Simulation summary

At the r2SCAN+rVV10 level, an O atom (in C4H12NO3Si; bonded to 2 O) of the adsorbed product of the step O-SiMe2(NMe2)* + O3 → O-SiMe(NMe2)(OOOMe)* (earlier: SiMe2(NMe2)2 binds at O-H and loses NMe2 as HNMe2) on α-cristobalite SiO2(101) with 4.9 single silanols per nm² (coverage 0.61 per nm²) (remark: the product may have lower forms) shows a minimum O–O bond length of 1.39 Å, a longest O–O bond of 1.51 Å and a height along the surface normal, measured from the adsorbate-free slab's topmost heavy atom of 2.8 Å.